Simulation summary

Within r²SCAN+rVV10, trigonal SnNaSbTe3 [P3m1, #156] is found to have a compression modulus of 35 GPa.
rhombohedral PtFe8Nb3 [R3m, #160] was studied in r²SCAN, where its compression modulus equals 182 GPa.
K2TeCl4 [I4/mmm] was studied in r²SCAN+rVV10, where its compression modulus equals 16 GPa.
Within r²SCAN, CaPtSi [P213] is found to have a compression modulus of 92 GPa.
Within r²SCAN, trigonal Cu2EuLiP2 [P-3m1, #164] is found to have a compression modulus of 87 GPa.
monoclinic Sc8Si7O28P [Cm, #8] was studied in GGA-PBEsol, where its compression modulus equals 159 GPa.
monoclinic Rb2Sn2NH3 [P21/c, #14] was studied in r²SCAN+rVV10, where its compression modulus equals 15 GPa.
Within r²SCAN, BiAlTeO6 [P312] is found to have a compression modulus of 156 GPa.